(010)-oriented WAs<sub>2</sub> surface [Cmc2<sub>1</sub>], 11.7 Å film; hybrid DFT (HSE06); electron work function 4.93 eV
BaCuCrTe<sub>3</sub> [P2<sub>1</sub>/m], neutral Te vacancy (VTe) (next to 1 Cr and 3 Cu), 24-atom cell, from the pure elements; PET-OMat-S (machine-learned potential); formation enthalpy 2.42 eV
(11-20)-oriented MgZn<sub>2</sub>O<sub>3</sub> surface [P-3m1], 9.0 Å film; DFT-PBEsol; E<sub>vac</sub> − E<sub>CBM</sub> 4.24 eV
VTeSe4 [C2/m], sheet, 2 layers; r²SCAN+D3(BJ); electron work function 5.68 eV
In<sub>5</sub>GaAs<sub>2</sub>Sb<sub>4</sub> [Pm], neutral As antisite on the Sb site (AsSb) (site 1 of 4), 24-atom cell; BEEF-vdW; density of states N(E) averaged over approximately E<sub>F</sub> ± 0.4 eV 0.499 states/eV per atom
PbClI [P3m1], isolated sheet, 1 layer; HSE12; theoretical smallest valence-to-conduction band gap at the same k-point 4.311 eV
VCoSi [F-43m]; DFT-PBEsol; lattice parameter a 5.362 Å; density ρ 5.945 g/cm^3; average nearest-neighbour interatomic distance 2.322 Å; mean Si–neighbor distance (4 nearest neighbors) 2.322 Å
InGa6AlN8 [F-43m], neutral Ga vacancy, 32-atom cell, from the pure elements; DFT-PBEsol; formation enthalpy 7.34 eV